carbon dioxide (#136), at 1.5 GPa
functional: SevenNet-0+D3(BJ) (machine-learned potential)
remark: doubtful: it relaxed to a cell whose proportions differ from the given one's by over 8%
lowest zone-centre optic mode frequency (negative when imaginary): 101.1 cm⁻¹

LaZnAl₂Ga (#107)
functional: PET-OMAD-S (machine-learned potential)
lowest zone-centre optic mode frequency (negative when imaginary): 81.35 cm⁻¹